Calculated properties

single Cr atom on freestanding 1H-MoSe2 monolayer with two adjacent Se column vacancies (four Se atoms missing) by rev-vdW-DF2 on r²SCAN+rVV10 geometries (remark: not checked against measurements; assumes that the spin changes freely; leaving the opening costs more; this method shows no barrier at that structure) => out-of-plane migration barrier through the layer from the landing site -0.17 eV
one Se atom on free-standing graphene with a trivacancy by RPBE-D3(0) on r²SCAN+rVV10 geometries (remark: r2SCAN+rVV10 missed the one such barrier measured; bonds of the sheet break open; only between two bound sites, not for getting free; assumes that the spin changes freely; partly strain, at r2SCAN+rVV10's lattice constant) => sheet-crossing barrier Eb referenced to the landing site 1.48 eV
one Si atom on freestanding graphene with a 21.8° 5-7 tilt boundary by HSE06-D3(BJ) on r²SCAN+rVV10 geometries (remark: r2SCAN+rVV10 missed the one such barrier measured; bonds of the sheet break open; a lower site may be missing; the atom probably desorbs more easily than it passes; partly strain, at r2SCAN+rVV10's lattice constant) => sheet-crossing barrier Eb referenced to the landing site 4.31 eV
isolated Cs atom on substrate-free 1T-ZrS2 single layer with a cross-layer S vacancy pair on nearest-neighbour top and bottom sites by HSE06+rVV10 on r²SCAN+rVV10 geometries (remark: not checked against measurements; the empty opening is metastable) => out-of-plane migration barrier through the layer from the landing site 2.50 eV
one zirconium atom on free-standing monolayer 1H-MoSe2 with oxygen in place of one selenium of the upper face by rev-vdW-DF2 on r²SCAN+rVV10 geometries (remark: not checked against measurements; the top is a crossing of two electronic states; a trap on the path costs more to leave; from below, a trap on the path costs more to leave; the highest hop lies on one face, not in the crossing) => through-sheet diffusion barrier from above, starting at the landing site 1.41 eV, penetration barrier from below, relative to the landing site 0.11 eV
one Si atom on free-standing monolayer h-BN with a four-atom hole (one B and its three neighbours) by RPBE-D3(0) on r²SCAN+rVV10 geometries (remark: r2SCAN+rVV10 missed the one such barrier measured; bonds of the sheet break open; only between two bound sites, not for getting free; leaving the opening costs more; partly strain, at r2SCAN+rVV10's lattice constant) => sheet-crossing barrier Eb referenced to the landing site 1.52 eV
one hafnium atom on free-standing monolayer 1H-MoSe2 with oxygen in place of one selenium of the upper face by RPBE on r²SCAN+rVV10 geometries (remark: not checked against measurements; from below, a trap on the path costs more to leave; the highest hop lies on one face, not in the crossing; leaving the opening costs more) => through-sheet diffusion barrier from above, starting at the landing site 1.58 eV